Computed values

We ran DD-PBE0 on HSE06 geometries on the complex formed by a titanium dopant on a hafnium site and a fluorine dopant on an oxygen site in m-hafnium(IV) oxide (charge -1, spin 1, on the O site with 3 Hf at a mean 2.08 Å, about C1 symmetry, nucleus: O with 3 Hf at 2.10 to 2.19 Å and 1 Ti at 2.23 Å, 2.23 Å from the atom with the most spin) (remark: the sign means little, as η is near 1) and found that its quadrupole coupling eQVzz/h of ¹⁷O is 0.62 MHz.